DFT results

formula, system, functional, remark, result
rutile iridium oxide, S as a dilute alloying solute, r²SCAN, it replaces O, solution energy E_sol at solute saturation 1.77 eV; volume change 9.3 Å³ per solute atom
rhodium(III) oxide(II), "native O interstitial (Oᵢ), in the growth limit that most favours this defect", r²SCAN with HSE06 band edges, -, defect formation energy E^f for a mid-gap Fermi level 4.40 eV